| formula | symmetry | theory | remark | heat of formation [eV/atom] |
|---|---|---|---|---|
| Ca2SrWO6 (calcium strontium tungsten oxide) | C2/m | r2SCAN+D3(BJ) | - | -2.99 |
| Cd4ZnSeTe4 | R3m | PET-OMat-S (machine-learned potential) | - | -0.48 |
| Mo8CrW intermetallic | P-1 | optB88-vdW | doubtful: it includes the strain energy of another functional's geometry | 0.03 |
| Pd2AuIn2 intermetallic | P3m1 | PET-OMat-S (machine-learned potential) | - | -0.40 |
| MnInSn | I4mm | WC | doubtful: it includes the strain energy of another functional's geometry | 0.24 |
| Be2ZnCdSe4 (beryllium zinc cadmium selenide) | Pm | r2SCAN+D3(BJ)-ATM | - | -0.82 |
| Ga3AlNSb3 | Pmm2 | HSE06 | - | 0.05 |
| TiPd5Si4 (titanium palladium silicide) | P4/mmm | PBEsol | - | -0.43 |